Q: What does r2SCAN give for Ge diffusion along the Σ5 (210)[001] symmetric tilt grain boundary in fcc Cu (remark: this method missed its lab check)?
A: The Q = E_f + E_m along [001] (E_f = 0 if no defect must form) is 0.97 eV, the Q = E_f + E_m along [1-20] (E_f = 0 if no defect must form) is 1.06 eV, the activation energy in the easiest direction minus the bulk value is -0.78 eV and the Q_gb,min − Q_bulk + E_seg is -1.20 eV.

Q: What does HSE06 (relaxed in HSE06) give for oxygen vacancy in 3:2:1 amorphous In-Ga-Zn oxide (In:Ga:Zn cation ratio) (174-atom model no. 4) (remark: a learned potential made the glass; not checked against measurements; corrected for the glass's own relaxation; a lower path may be missing)?
A: The E_m (long-range, from the deepest site), q = +2 is 1.61 eV.

Q: What does HSE06 on r²SCAN geometries give for an O atom (bonded to 2 Ga and 1 Zn at 1.82 to 2.00 Å) in non-crystalline In–Ga–Zn oxide with [In]:[Ga]:[Zn] = 2:3:1 (defect-free quenched configuration #2) (remark: such values missed their lab check; a learned potential made the glass)?
A: The ¹⁷O C_Q is 6.62 MHz.

Q: What does r²SCAN+rVV10 on rev-vdW-DF2 geometries give for an ordered monolayer of the phosphonic acid C2H7O3P (R-PO(OH)2 → RPO3H* + H*, R = ethyl, H* on a surface anion) on bare Cu2O(111) (remark: not checked against measurements; a non-stoichiometric surface may be more stable; a small difference, which magnifies errors; at one density or more, not every molecule is bonded to the surface; at one density or more, protons moved, so the layer isn't quite the equation's product; at one density or more, includes a rearrangement of the surface)?
A: The reaction energy ΔE_r per molecule inserted into the monolayer (from 3.23 to 4.84 molecules/nm², negative if downhill) is -1.9 eV.

Q: What does harmonic transition-state theory on r²SCAN+rVV10//rev-vdW-DF2 give for BBB(ads) → B2(ads) + B(ads) on Al-terminated RuAl(100) (remark: the same calculation in rev-vdW-DF2 missed its lab check on barriers; the saddle has no imaginary mode on a rigid slab)?
A: The decadic logarithm of the forward rate coefficient in s⁻¹ at 200 °C is -8.3, the decadic logarithm of the forward rate coefficient in s⁻¹ at 300 °C is -4.5, the decadic logarithm of the forward rate coefficient in s⁻¹ at 400 °C is -1.9 and the log10 k_b (s⁻¹ per site, unit coverages) at 300 °C is 13.1.

Q: What does r2SCAN give for the Σ21 (4-21)[11-2] symmetric tilt grain boundary in diamond-cubic Ge (remark: from thin grains and few k-points, so it can be tenths of an eV off)?
A: The E_HO − E_VBM(bulk) is -0.14 eV and the lowest empty level referenced to the bulk CBM is -0.15 eV.

Q: What does CCSD(T)//ωB97X-D3(BJ) give for the capture of a free electron by vapor-phase SiCl(NH3) with dissociation to SiCl⁻ + NH3 (remark: not checked against measurements)?
A: The thermodynamic energy threshold E_thr at 0 K is -0.41 eV.

Q: What does r2SCAN give for SiO2 (P3121) (α-quartz structure, in compression along [0001], other stresses relaxed) (remark: not checked against measurements; approximate; only a few wavevectors were tested)?
A: The σ_true at first loss of stability (elastic instability) is 13.1 GPa and the nominal compressive strain at the onset of instability is 12.1 %.

Task: estimate the HSE06 result for interstitial Cl in wurtzite GaN (P63mc) (in the lowest form on its migration path) (remark: a rival form or path lies close; not checked against measurements).
Answer: lowest diagonal component of the elastic dipole tensor in its principal axes, for charge state +1 and a Fermi level at the valence band edge (positive if it swells the crystal) 15.3 eV, middle eigenvalue of the elastic dipole tensor, charge state +1, E_F at the valence band maximum (positive for lattice expansion) 22.7 eV and P_1 in the +1 charge state for E_F = E_v (elastic dipole principal values ordered P_1 ≥ P_2 ≥ P_3, positive for dilatation of the crystal) 31.7 eV

Task: estimate the PBE0-D3(BJ)/SMD//B3LYP-D4 result for aqueous-phase Si–N bond cleavage by H2O in the silicon nitride model cluster Si(NH2)2F-N(SiH3)2 (associative route in pure H₂O, 3 explicit waters in addition to the reactants) (remark: this method missed its lab check; probably overstates the barrier, as another protonated group would leave first; ωB97M-V's Si-N barriers are far below those from measured etch rates).
Answer: largest free energy barrier at 25 °C measured from the reactants or any preceding minimum 67.1 kJ/mol and log10 of the Eyring rate constant per bond (s⁻¹) in pure water at 25 °C 1.0

Task: estimate the ωB97M-V//r²SCAN+rVV10 result for the reaction AlI* + F* + HI(g) → AlI2* + HF(g) at a top Al atom (originally bonded to 2 O and 2 F) on a-Al2O3 surface, F surface density 7.2 nm⁻² (1.11 nm² surface cell) (remark: not checked against measurements; a state may be metastable; one patch of a glass that a learned potential made; the surface is metastable, as it has a lower form).
Answer: ΔE_uptake of the ligand 0.47 eV

Task: estimate the scalar-relativistic MP2 result for an isolated neutral Rb–Ir atom pair (zero of energy at infinitely separated atoms, lowest electronic state obtained) (remark: not checked against measurements).
Answer: interatomic potential at 0.5 Å 3328.6 eV, interatomic potential at 0.6 Å 1759.2 eV, interatomic potential at 0.7 Å 1009.6 eV, interatomic potential at 0.8 Å 608.0 eV, interatomic potential at 0.9 Å 371.5 eV and interatomic potential at 1 Å 228.3 eV

Task: estimate the ωB97M-V/SMD//B3LYP-D4 result for the oxidation of the Si-Si bond in the silicon cluster model SiH(SiH3)2-SiH3 by aqueous H2O2/HF (3 extra explicit H2O, preassociated etchant at 1 mol/L, multistep oxidation) (remark: this method missed its lab check).
Answer: electronic complexation energy (reactant complex minus separated reactants) -19.2 kJ/mol, electronic energy change from the isolated reactants to the first TS (silicon–oxygen bond formation and 4 hydrogen transfers) 62.1 kJ/mol, electronic energy of the intermediate relative to the separated reactants (with the bond whole) 56.7 kJ/mol, electronic energy of the second transition state relative to the separated reactants (Si-O forms, Si-Si breaks, O-O breaks and 2 H transfers) 75.7 kJ/mol and E_elec(PC) rel. to isolated reactants -508.1 kJ/mol

Task: estimate the r²SCAN+rVV10 result for AlMe2Cl on clean Rh(111) (molecular adsorption, coverage 1.01 nm⁻²) (remark: this method missed its lab check; partly dissociated, with a bond stretched by over 18%; counts from the monomer, though the vapour can be largely dimers; at best metastable, as a reacted form is lower in r2SCAN+rVV10).
Answer: adsorption energy, negative when adsorption is favourable -2.48 eV

Task: estimate the LAK on r²SCAN geometries result for an O atom (bonded to 2 In and 2 Zn at 2.05 to 2.19 Å) in amorphous In-Zn oxide (In:Zn = 2:1) (defect-free, quenched sample 2) (remark: such values missed their lab check; a learned potential made the glass).
Answer: ¹⁷O C_Q -3.40 MHz

Q: What does r²SCAN on HSE06 geometries give for Hf-site Ni (Ni_Hf) in monoclinic HfO2 (P21/c) (charge 0, spin 1, about C1 symmetry, nucleus: Ni with 6 O at 1.86 to 2.18 Å, part of the defect and with the most spin) (remark: not checked against measurements; the ground state is unsure)?
A: The nuclear quadrupole coupling constant e²qQ/h of ⁶¹Ni is -27.7 MHz.

Q: What does rev-vdW-DF2 give for the reaction Al(EtCp)(CH3)* → Al(CH3)* + (EtCp)* on Al/Ni-terminated NiAl(110)?
A: The d(Al–C) at the transition state for the bond being cleaved is 3.28 Å, the abs(ν_imag) at the TS, rigid slab is 55 cm⁻¹, the q_Bader(ads) at the TS is 0.33 e and the ZPE correction to E_a,fwd is -0.02 eV.

Task: estimate the ωB97X-D3(BJ) result for a ligand-transfer intermediate in the gas-phase reaction MoOCl3 + AlI3 → MoOCl2I + AlClI2 (doublet, with both the old and the new bonds).
Answer: interatomic distance R(Mo-Cl) for the bond cleaved during the reaction 2.47 Å, MBO of the Mo–Cl bond that breaks in the reaction 0.61, interatomic distance R(Al-I) for the bond cleaved during the reaction 2.59 Å, MBO of the Al–I bond that breaks in the reaction 0.67, Mo-I bond distance (bond that forms during the reaction) 2.73 Å and Mo–I Mayer BO (bond made in the reaction) 0.80

Q: What does HSE06 on r²SCAN geometries give for an O atom (bonded to 3 In; 2.70 Å from the defect) at interstitial H (charge -1; as a hydroxyl; nearest metals Zn at 2.4 Å, Ga at 2.4 Å, Zn at 2.7 Å, In at 3.1 Å and In at 3.3 Å) in amorphous InGaZnO4 (remark: such values missed their lab check; a learned potential made the glass; metals trap two of the electrons, and in HSE06 such forms are almost never as stable as charge +1; includes a lasting rearrangement of the glass)?
A: The ¹⁷O C_Q is 4.80 MHz.

Q: What does rev-vdW-DF2 give for a bilayer of α-In2Se3-type Ga2S3 (fourfold side down) in AbBcA AbBcA stacking (stacking sequence read from the bottom up, capital letters denote anions) (remark: not checked against measurements; sensitive to the choice of valence shells)?
A: The energy relative to AbBcA BcCaB stacking is 71.68 meV per unit cell and the interlayer separation measured between the facing planes of atoms is 3.747 Å.

Q: What does optB88-vdW//r²SCAN+rVV10 give for the reaction Ru(chd)(CO)3 → Ru(chd)(CO)2* + CO* (Ru(chd)(CO)3 = tricarbonyl(1,3-cyclohexadiene)ruthenium) at a full inhibitor layer of (dimethylamino)trimethylsilane (bound by SiMe3(NMe2) → SiC5H14N* + ½ H2; 1.9 per nm²) on Ru(0001) (clean surface) (1.57 nm² supercell) (remark: not checked against measurements; the inhibitors move aside, over an unknown barrier; the top may be a constrained point on the way into the layer)?
A: The transition-state level, with the zero of energy at the separated reactants is -0.51 eV and the change in transition-state energy on inhibition, inhibited minus uninhibited, most favourable site on each surface is 2.72 eV.

Q: What does HISS give for the peroxide state of self-trapped holes (charge +2) in amorphous In-Ga oxide with cation ratio In:Ga = 3:1 (in a few-Å radius around an O site at the VB edge, original nearest neighbors Ga 1.90 Å, In 2.13 Å, In 2.18 Å) (remark: a learned potential made the glass; not checked against measurements, and a related check on crystals missed; one site in one model; includes a lasting rearrangement of the glass)?
A: The (2+/0) level's depth below the conduction band minimum is 1.49 eV and the (2+/0) level relative to the valence band maximum is 1.74 eV.

Task: estimate the scalar-relativistic CCSD(T) result for an isolated neutral P–Fe atom pair (zero of energy at infinitely separated atoms, lowest electronic state obtained) (remark: not checked against measurements; less sure, as one determinant describes the pair poorly).
Answer: interatomic potential at 2 Å -1.318 eV

Task: estimate the a collision-limit estimate on PBE0-D3(BJ) result for the gas-phase reaction Rh(hfac)3 → Rh(hfac)2 + hfac (hfac: hexafluoroacetylacetonato) (remark: not checked against measurements).
Answer: upper limit of log10 k∞ (k∞ in s⁻¹) at 200 °C -10.0, upper limit of log10 k∞ (k∞ in s⁻¹) at 300 °C -4.3 and upper limit of log10 k∞ (k∞ in s⁻¹) at 400 °C -0.3

Q: What does PBEsol give for theta-CuGa2 (P4/mmm) (remark: not checked against measurements)?
A: The squared Drude plasma frequency (ħω_p)² along a is 71.3 eV² and the squared Drude plasma frequency (ħω_p)² along c is 45.3 eV².

Task: estimate the r²SCAN-D4//ωB97X-D3(BJ) result for the gas-phase dissociation n-C6H14 → CH3CH2CHCH2CH2CH3 + H (parent molecule: hexane) (remark: not checked against measurements).
Answer: 0 K bond dissociation energy 3.93 eV

Q: What does transition-state theory on r²SCAN-D4//PBE0-D3(BJ) with Lindemann falloff give for the gas-phase reaction Al(CH3CH(CH2)CH3)2(dmap) → AlH(CH3CH(CH2)CH3)(dmap) + CH3C(CH2)CH3 (dmap: 1-dimethylamino-2-propoxide) (remark: the same calculation in ωB97M-V missed its lab check on main-group rates)?
A: The base-10 logarithm of the reaction rate constant in s⁻¹ at 300 °C in N2 at 100 Pa is -1.4.

Task: estimate the PBEsol ΔSCF on r²SCAN geometries result for Zn on Si's site in beta-Si3N4 (P63/m) (charge -2, atom: Si with 4 N at 1.65 to 1.75 Å, 2.9 Å from the defect) (remark: such values missed their lab check; the frozen core may make Si's shifts 10 to 20% too large).
Answer: Si 2p binding energy shift with respect to the pristine bulk -1.43 eV

Q: What does DD-PBE0 give for one added water molecule (whole or as two hydroxyls) in amorphous In-Ga oxide (In:Ga = 1:5) (at a site beside a void where it rests at charge 0 as two hydroxyls, with O bonded to Ga at 1.96 Å, Ga at 2.25 Å, In at 2.31 Å, and O bonded to Ga at 1.91 Å, Ga at 1.96 Å) (remark: a learned potential made the glass; not checked against measurements, and a related check on crystals missed; one site in one model)?
A: The energy of the hydroxyl pair with respect to the undissociated molecule is -0.34 eV.

Q: What does ωB97M-V//ωB97X-D3(BJ) give for the gas-phase dissociative electron attachment e⁻ + LaCl3(C2H4) → LaCl2(C2H4)⁻ + Cl (remark: not checked against measurements)?
A: The thermodynamic energy threshold E_thr at 0 K is 3.14 eV.

Task: estimate the r²SCAN-D4//ωB97X-D3(BJ) result for the reaction Ru(CO)(g) → Ru(g) + CO(g) (remark: not checked against measurements; an atom's spin-orbit lowering may be too small).
Answer: 0 K bond dissociation energy 2.42 eV

Q: What does PBE0-D3(BJ)//ωB97X-D3(BJ) give for the gas-phase dissociative ionization e⁻ + SnMe2Br2 → SnMeBr2 + CH3⁺ + 2 e⁻ (remark: not checked against measurements)?
A: The thermodynamic energy threshold E_thr at 0 K is 12.74 eV.